Simulation summary

As2 Na2 Pd1 (Cmcm) / PBE / volume: 23.4 Å³/atom